Computed values

r2SCAN+rVV10 run on InAl2Sb3 [Cc, #9] finished: ΔH_f = -0.23 eV per atom
r²SCAN run on MnScHf3N5 [R3m, #160] finished: volume = 11.5 Å³ per atom
r²SCAN run on PaNi2Ga [Fm-3m, #225] finished: net spin moment = 0.00 μ_B/atom
r²SCAN run on Ta2NbOs2(112) [I4/mmm, #139] (remark: perhaps lowered by a distortion) finished: surface energy = 2.59 J m⁻²
r²SCAN run on Ta2Mo2GaB4(001) [Immm, #71] (remark: on (001), O next to Mo, H to Ga and Mo) finished: r2SCAN dissociative adsorption energy of H2O (adjacent fragments) = -0.97 eV
r2SCAN+rVV10 run on BaLa11Sb4Te8 [P4/mmm] finished: net spin moment = 0.00 μ_B/atom
rev-vdW-DF2 run on W2Ge [P4/nmm, #129] finished: net spin moment = 0.00 μ_B/atom
r²SCAN run on Cu9Ta8O24 [C2/m] finished: volume = 13.7 Å³ per atom
r²SCAN run on Re7MnB16 [P-6m2, #187] finished: volume = 8.9 Å³ per atom
r²SCAN run on MgAl2SiN4(010) [Pmn21, #31] (remark: on (010), C next to Mg, H to Mg and N) finished: dissociative adsorption barrier of gas-phase CH4 (r2SCAN) = 0.30 eV, ΔE‡_diss(CH4*, r²SCAN) = 0.51 eV, E_TS for CH4 dissociation in r2SCAN = 0.30 eV
r²SCAN run on ThMn2B2C [I4/mmm] finished: maximum on-site magnetic moment = 3.20 μB, saturation magnetization = 0.00 T, magnitude of the spin polarisation of the Fermi-level density of states = 0.00 %, energy gain of the FM state over the most stable alternative spin configuration = -178 meV per magnetic atom
HSE run on Cs2Hg2I4Br2·H2O [Pc, #7] finished: calculated min. direct gap = 2.86 eV, bandgap calculated with spin–orbit coupling (SOC) = 2.63 eV
r2SCAN+rVV10 run on Sc2HgB3(0001) [P-3m1, #164] finished: work function = 4.35 eV
r²SCAN run on BeGaSiBN4 [I-4, #82] finished: net spin moment = 0.00 μ_B/atom
r²SCAN run on Ba3Sc2O6 [I4/mmm] finished: volumetric mass density = 5.38 g/cm³, E_compound − E_competing phases = -11 meV per atom, atomization energy per atom = 6.16 eV per atom
r2SCAN+rVV10 run on Ba4Ti11O26 [P1, #1] finished: net spin moment = 0.00 μ_B/atom
HSEsol run on Cd11Zn4AlPTe15 [Cm] finished: volumetric mass density = 5.74 g/cm³, E_compound − E_competing phases = 34 meV per atom
r2SCANh run on SrGeP2 [P41212, #92] finished: volume = 24.0 Å³ per atom
r2SCAN+rVV10 run on Ag3SF [P1, #1] finished: net spin moment = 0.00 μ_B/atom
r2SCAN, with faces that a learned potential relaxed and DFT didn't run on Ti5Ga4 [P63/mcm], face: (0 0 1) finished: E_form of a 5 nm particle from MLFF-relaxed slabs not re-relaxed in DFT = -0.252 eV per atom
r²SCAN run on AlPaO4 [I41/amd, #141] finished: net spin moment = 0.00 μ_B/atom
r²SCAN run on Tl2Bi3Te5 [R-3m, #166] finished: elastic shear modulus = 6 GPa, elastic modulus = 18 GPa
r²SCAN run on Zr5In12Sn3 [I4/m, #87] finished: net spin moment = 0.00 μ_B/atom
r²SCAN run on K3(SH)2(SeH) [P-1] finished: STH binding energy = 0.50 eV, STH level depth = 2.16 eV